{"formula": "4H-SiC", "sg": "No. 186", "case": "defect pair of Mg on the Si site and Ti on the Si site (Mg(Si)–Ti(Si)), Si(k) and Si(k) sites, total magnetization 1 μ_B (q = -1) and 0 μ_B (q = -2)", "xc": "DD-r²SCAN", "remark": "such values missed their lab check", "vertical optical emission energy, conduction band to defect, charge -1 before capture [eV]": 1.81, "vertical photoionisation energy for electron release from charge state -2 [eV]": 2.59, "Eem^vert (h⁺ capture, initial q = -2) [eV]": 0.91, "optical ionization energy (vertical) for hole detrapping from charge -1 [eV]": 1.69}
{"formula": "AuAl2", "sg": "Fm-3m", "case": "Sn migration by the vacancy mechanism, on Al's site, paired with a vacancy of Al", "xc": "optB86b-vdW on r²SCAN geometries", "remark": "not checked against measurements", "solute–vacancy binding enthalpy at 0 K (positive when the pair is bound) [eV]": 0.36}
{"formula": "GaN(10-10), with one NH2 on each top Ga and one H on each top N", "case": "reaction NH2* + H2O2 → OOH* + NH3 (surface group's replacement), 0.99 nm² cell", "xc": "RPBE//r²SCAN+rVV10", "remark": "not checked against measurements; includes a rearrangement after desorption", "desorption energy E_des of the gaseous product [eV]": -1.21}
{"formula": "a free-standing (111) film of 5 cation layers cut from polar orthorhombic (Pca21) HfO2", "case": "polar axis c, with 3 HCl taken up on each face per 45 Å² cell", "xc": "r²SCAN+rVV10", "remark": "not checked against measurements; sensitive to the arrangement of H", "vacuum level of the positively polarized surface relative to the negatively polarized surface [eV]": -2.31, "ΔIP vs. bare film (bulk VBM reference, mean of both surfaces) [eV]": 0.65}